GeMoSi (Cmmm) | RPBE | density of states within about 0.2 eV of the Fermi energy: 0.136 states/eV per atom
Janus PtSSe (P3m1), sheet, 5 layers | DFT (LDA) (remark: doubtful) | density of states within about 0.2 eV of the Fermi energy: 0.180 states/eV per atom
NaTl-type LiCd (Fd-3m) | LDA (VWN) | density of states within about 0.2 eV of the Fermi energy: 0.327 states/eV per atom | average electron speed at the Fermi level: 10.32 10⁵ m/s
CGe4Si5(11-20) surface (R3m), 7.5 Å film | DFT (LDA) | density of states within about 0.2 eV of the Fermi energy: 0.264 states/eV per atom
TiAl2, (001) film, about 12 Å thick, with Ge for the outermost Al | DFT-PBE | density of states within about 0.2 eV of the Fermi energy: 0.500 states/eV per atom
WGe2 (I4/mmm), (001) surface, 4.1 Å film | r²SCAN+rVV10 | density of states within about 0.2 eV of the Fermi energy: 1.121 states/eV per atom
Au3Pd2(100) surface (C2/m), 12.1 Å film | LDA (VWN) (remark: doubtful) | density of states within about 0.2 eV of the Fermi energy: 0.495 states/eV per atom
C2Pa(001) surface (I4/mmm), 9.1 Å film | DFT-PBEsol | density of states within about 0.2 eV of the Fermi energy: 0.785 states/eV per atom